1. GaAlPSb(112̄0) slab (space group P3m1, #156), 8.2-Å-thick slab: CHGNet 0.3.0 (machine-learned potential) surface energy 0.28 J/m2
2. cubic SrF2 (space group Fm-3m), (311) surface, 10.6 Å film: PET-MAD-S 1.6 (machine-learned potential) surface energy 1.01 J/m2; vs measured: SrF2 (fluorite, Fm-3m): surface energy = 0.356 J/m² (controlled cleavage)
3. CaZnO2 (space group R-3m), (11-20) surface, 8.0 Å film: GGA-PBEsol surface energy 1.33 J/m2
4. monoclinic HfO2 (space group P21/c), (010) surface, 7.7 Å film: GGA-PBE (remark: doubtful: it includes the strain energy of another functional's geometry) surface energy 2.55 J/m2
5. W₂Mo₃(100) slab (space group C2/m, #12), 3.5-Å-thick slab: PET-OMat-S (machine-learned potential) surface energy 3.07 J/m2
6. Y₂Sc₂InN₅(100) slab (space group C2/m, #12), 4.8-Å-thick slab: LDA (remark: doubtful: it includes the strain energy of another functional's geometry) surface energy 3.19 J/m2
7. InGaPAs(112̄0) slab (space group P3m1, #156), 6.1-Å-thick slab: PET-OMat-S (machine-learned potential) surface energy 0.52 J/m2
8. 2H-GaP(112̄0) slab, 3.8-Å-thick slab: GGA-PBEsol surface energy 0.67 J/m2; vs measured: GaP (F-43m): surface energy = 2 J/m² (single crystal, (111) face, indentation bend fracture)
9. marcasite-type RuSb2 (space group Pnnm), (100) surface, 6.0 Å film: revPBE (remark: doubtful: it includes the strain energy of another functional's geometry) surface energy 1.47 J/m2
10. monoclinic NaNiO₂(100) slab, 10.0-Å-thick slab: r²SCAN surface energy 1.27 J/m2
11. face-centered cubic Pd(111) slab, 9.0-Å-thick slab: GGA-PBEsol surface energy 1.71 J/m2; vs measured: Pd (fcc, Fm-3m): mean surface energy = 2.1 J/m²
12. Rb₂SnO₂(100) slab (space group P2₁2₁2₁, #19), 5.9-Å-thick slab: PET-OMat-S (machine-learned potential) surface energy 0.06 J/m2
13. TaCoSb (space group F-43m), (110) surface, 10.5 Å film: r2SCAN+rVV10 (remark: doubtful: it includes the strain energy of another functional's geometry) surface energy 1.33 J/m2
14. orthorhombic MgGeN2 (space group Pna21), (100) surface, 13.7 Å film: r²SCAN (remark: doubtful: it includes the strain energy of another functional's geometry) surface energy 1.88 J/m2
15. CoNiSi₄(101) slab (space group P4/mmm, #123), 12.4-Å-thick slab: PW91 (remark: doubtful: it includes the strain energy of another functional's geometry) surface energy 1.27 J/m2
16. PtGe₂(010) slab (space group Pnnm, #58), 9.3-Å-thick slab: LDA (remark: doubtful: it includes the strain energy of another functional's geometry) surface energy 1.42 J/m2
17. WTiO₄(100) slab (space group I4̄m2, #119), 7.8-Å-thick slab: LDA (remark: doubtful: it includes the strain energy of another functional's geometry) surface energy 1.30 J/m2
18. AlBNP (space group P3m1), (11-20) surface, 11.1 Å film: PET-OMat-S (machine-learned potential) surface energy 1.22 J/m2
19. CdZn₂O₃(100) slab (space group C2, #5), 10.2-Å-thick slab: GGA-PBE surface energy 0.77 J/m2
20. FeMo₂(112̄0) slab (space group P3̄m1, #164), 6.5-Å-thick slab: GGA-PBEsol surface energy 2.89 J/m2
21. SnGe₃Te₄(010) slab (space group Cm, #8), 6.3-Å-thick slab: PET-OMAD-S (machine-learned potential) surface energy 0.50 J/m2
22. IrPtSi₂(100) slab (space group Pmn2₁, #31), 5.3-Å-thick slab: GGA-PBEsol surface energy 2.13 J/m2
23. Li₃Ga₂(0001) slab (space group R3̄m, #166), 18.4-Å-thick slab: LDA (remark: doubtful: it includes the strain energy of another functional's geometry) surface energy 2.10 J/m2
24. ε-FeSi-type NiSi(001) slab, 11.2-Å-thick slab: LDA surface energy 1.13 J/m2